DFT results

crystal, symmetry, case, method, remark, result
Ta3LaO9, "Pnma, no. 62", oxygen interstitial, HSE06, -, E(2+/1+) - E_VBM 0.09 eV; E_CBM - E(2+/1+) 4.20 eV; E(1+/0) - E_VBM 1.01 eV; E_CBM - E(1+/0) 3.28 eV; E(0/2−) - E_VBM 1.66 eV; E_CBM - E(0/2−) 2.64 eV
cubic BAs, -, lithium interstitial, r2SCAN with HSE06 band edges, -, E(1+/0) - E_VBM 1.79 eV; E_CBM - E(1+/0) 0.04 eV
ordered Mg0.5Zn0.5Se, "Pmn21, no. 31", magnesium vacancy, HSE06, further charges may be stable, E(2+/0) - E_VBM 0.77 eV; E_CBM - E(2+/0) 2.21 eV; E(0/1−) - E_VBM 1.00 eV; E_CBM - E(0/1−) 1.98 eV; E(1−/2−) - E_VBM 1.11 eV; E_CBM - E(1−/2−) 1.87 eV
CuCsS4, "P212121, no. 19", hydrogen interstitial, r2SCAN+rVV10 with HSE06 band edges, -, E(1+/0) - E_VBM 0.61 eV; E_CBM - E(1+/0) 2.24 eV; E(0/1−) - E_VBM 1.23 eV; E_CBM - E(0/1−) 1.62 eV